Computed values

## gas-phase reaction YCp2(NMe2) → YCp2 + NMe2
a collision-limit estimate on r²SCAN-D4//PBE0-D3(BJ) results
remark: not checked against measurements
common logarithm of an upper bound on the high-pressure-limit rate constant in s⁻¹ at 200 °C: -16.3
common logarithm of an upper bound on the high-pressure-limit rate constant in s⁻¹ at 300 °C: -10.0
common logarithm of an upper bound on the high-pressure-limit rate constant in s⁻¹ at 400 °C: -5.5

## gas-phase reaction [AlH2(SH)]2 → 2 AlH2(SH)
a collision-limit estimate on r²SCAN-D4//PBE0-D3(BJ) results
remark: not checked against measurements
common logarithm of an upper bound on the high-pressure-limit rate constant in s⁻¹ at 200 °C: 1.1
common logarithm of an upper bound on the high-pressure-limit rate constant in s⁻¹ at 300 °C: 4.2
common logarithm of an upper bound on the high-pressure-limit rate constant in s⁻¹ at 400 °C: 6.4

## gas-phase reaction TaMeCl4 → TaMeCl3 + Cl
a collision-limit estimate on PBE0-D3(BJ) results
remark: not checked against measurements
common logarithm of an upper bound on the high-pressure-limit rate constant in s⁻¹ at 200 °C: -23.5
common logarithm of an upper bound on the high-pressure-limit rate constant in s⁻¹ at 300 °C: -16.4
common logarithm of an upper bound on the high-pressure-limit rate constant in s⁻¹ at 400 °C: -11.3

## the gas-phase reaction TeMeCl → TeCl + Me
a collision-limit estimate on PBE0-D3(BJ) results
remark: not checked against measurements; spin-orbit coupling is treated only roughly
common logarithm of an upper bound on the high-pressure-limit rate constant in s⁻¹ at 200 °C: -7.1
common logarithm of an upper bound on the high-pressure-limit rate constant in s⁻¹ at 300 °C: -2.9
common logarithm of an upper bound on the high-pressure-limit rate constant in s⁻¹ at 400 °C: 0.1

## the gas-phase reaction LaF → La + F
a collision-limit estimate on ωB97M-V//PBE0-D3(BJ) results
remark: not checked against measurements; spin-contaminated; spin-orbit coupling is treated only roughly; a ground state's spin is unsure
common logarithm of an upper bound on the high-pressure-limit rate constant in s⁻¹ at 200 °C: -57.3
common logarithm of an upper bound on the high-pressure-limit rate constant in s⁻¹ at 300 °C: -44.7
common logarithm of an upper bound on the high-pressure-limit rate constant in s⁻¹ at 400 °C: -35.7

## gas-phase reaction In(hfac)3 → In(hfac)2 + hfac, hfac: hexafluoroacetylacetonato
a collision-limit estimate on ωB97M-V//PBE0-D3(BJ) results
remark: not checked against measurements
common logarithm of an upper bound on the high-pressure-limit rate constant in s⁻¹ at 200 °C: -21.0
common logarithm of an upper bound on the high-pressure-limit rate constant in s⁻¹ at 300 °C: -13.4
common logarithm of an upper bound on the high-pressure-limit rate constant in s⁻¹ at 400 °C: -8.2

## gas-phase reaction ZrCl3(OiPr) → ZrCl2(OiPr) + Cl
a collision-limit estimate on ωB97M(2)//PBE0-D3(BJ) results
remark: not checked against measurements
common logarithm of an upper bound on the high-pressure-limit rate constant in s⁻¹ at 200 °C: -36.4
common logarithm of an upper bound on the high-pressure-limit rate constant in s⁻¹ at 300 °C: -27.0
common logarithm of an upper bound on the high-pressure-limit rate constant in s⁻¹ at 400 °C: -20.5

## the gas-phase reaction BiPh3 → BiPh2 + Ph
a collision-limit estimate on PBE0-D3(BJ) results
remark: not checked against measurements
common logarithm of an upper bound on the high-pressure-limit rate constant in s⁻¹ at 200 °C: -7.4
common logarithm of an upper bound on the high-pressure-limit rate constant in s⁻¹ at 300 °C: -2.5
common logarithm of an upper bound on the high-pressure-limit rate constant in s⁻¹ at 400 °C: 0.9